First-principles data

Task: estimate the r2SCAN+rVV10 result for Cs5Am2S4AtCl8 [#71].
Answer: magnetization M 0.00 μB/atom

Q: What does r2SCAN+rVV10 give for Ba2NiBiN [P4/mmm]?
A: The product of resistivity and electron mean free path along the least favourable axis is 345 ×10⁻¹⁶ Ω m².

Q: What does r2SCAN+rVV10 give for C10H11ClN2OS [#2]?
A: The nearest-neighbour bond length d(H–N) is 1.02 Å, the nearest-neighbour bond length d(C–H) is 1.08 Å, the nearest-neighbour bond length d(C–O) is 1.23 Å, the nearest-neighbour bond length d(C–N) is 1.33 Å, the dNN(C–C) is 1.39 Å and the nearest-neighbour bond length d(C–S) is 1.68 Å.

Task: estimate the r2SCAN result for Ca4PNBr2 [#10].
Answer: me* along [10−1] 1.8 m_e and me* perpendicular to that axis 0.40 m_e

Q: What does r2SCAN+rVV10 give for C24H22Br6N4O2Pt [#2]?
A: The calculated min. direct gap (incl. SOC) is 2.06 eV.

Q: What does r2SCAN+U give for Mg30FeAlO32 [#123]?
A: The ΔE to next VB (same spin) is 0.04 eV and the depth of the opposite-spin valence-band top below the VBM is 1.13 eV.

Task: estimate the r2SCAN+rVV10 result for Ag5PuBr12 [#12].
Answer: nearest-neighbour bond length d(Ag–Br) 2.57 Å and nearest-neighbour bond length d(Pu–Br) 2.78 Å

Q: What does HSE06 give for CsVI3 [#194]?
A: The calculated E_gap is 3.68 eV.

Q: What does r2SCAN give for La2Ni2Al [#127]?
A: The lightness (L*) is 81, the color coordinate a* is -1, the CIELAB b* (+ yellow, − blue) is 0.00 and the CIELAB chroma C* is 1.

Q: What does r2SCAN give for LaCuZnAs2 [#156]?
A: The centroid of the occupied Zn 3d PDOS (E_VBM = 0) is -7.78 eV, the arsenic 4s occupation number per atom is 1.6, the centroid of the occupied As 4s PDOS (E_VBM = 0) is -11.28 eV, the arsenic 4p occupation number per atom is 4.2 and the centroid of the occupied As 4p PDOS (E_VBM = 0) is -3.14 eV.

Task: estimate the r2SCAN result for La2Zn12Al5 [#166].
Answer: reflectance at 450 nm 69 %, reflectance at 550 nm 71 %, reflectance at 633 nm 70 % and reflectance at 650 nm 69 %

Q: What does r2SCAN give for Ti2VIr3 [#47]?
A: The N(EF) is 0.82 per eV per atom.

Q: What does r2SCAN give for the 193Ir Mössbauer effect in SrIr2Zn [#166]?
A: The Ir isomer shift relative to Ir metal is 1.11 mm/s.

Q: What does r2SCAN give for Ti6P2O [#12]?
A: The Re εr at 633 nm wavelength is 1.1 and the imaginary dielectric function ε2(633 nm) is 24.

Q: What does r2SCAN give for LaSc2O2N [#164]?
A: The ratio of absorption cross-section to particle volume for a small sphere suspended in water at wavelengths of 400 to 700 nm is 45 μm²/μm³ and the ratio of absorption cross-section to particle volume for a small sphere suspended in water at wavelengths of 700 to 1350 nm is 5.6 μm²/μm³.

Q: What does r2SCAN give for Hf2AgZn3 [Fmmm]?
A: The dNN(Zn–Zn) is 2.50 Å, the nearest-neighbour bond length d(Ag–Zn) is 2.59 Å, the nearest-neighbour bond length d(Hf–Zn) is 2.93 Å and the nearest-neighbour bond length d(Hf–Ag) is 2.96 Å.

Q: What does r2SCAN with spin–orbit coupling give for AgSeF5 [Pnma]?
A: The r2SCAN band gap with spin-orbit coupling is 3.58 eV.

Task: estimate the r2SCAN result for Ti2FeCoPt2Al2 [#115].
Answer: interband ε2 at 3 eV 20 and interband ε2 at 5 eV 9.4

Q: What does r2SCAN give for Yb(SeO3)F [#14]?
A: The E_f is -2.37 eV/atom.

Task: estimate the r2SCAN+rVV10 result for rock-salt CaTe [#225].
Answer: avg. Bader vol. (Ca) 14.8 Å3 and avg. Bader vol. (Te) 49.2 Å3

Q: What does r2SCAN give for Hf6NbZn5 [#71]?
A: The product of resistivity and electron mean free path along the least favourable axis is 22.4 ×10⁻¹⁶ Ω m².

Q: What does r2SCAN give for Ti3AgN [#221]?
A: The lightness (L*) is 79, the color coordinate a* is -5, the CIELAB b* (+ yellow, − blue) is 6 and the CIELAB chroma C* is 8.

Q: What does r2SCAN give for Ca4IrPt [C2/c]?
A: The nearest-neighbour bond length d(Ca–Ir) is 2.87 Å and the nearest-neighbour bond length d(Ca–Pt) is 2.93 Å.

Task: estimate the r2SCAN+rVV10 shifted to the HSE06 gap result for Ca4BiSbS [#63].
Answer: calculated absorption threshold measured from the band-gap energy 0.37 eV, direct absorption onset at α = 10 μm⁻¹ 2.02 eV, direct contribution to the absorption coefficient at 589 nm 13 per μm and photovoltaic efficiency limit of a 0.5 μm film from direct optical transitions 21.3 %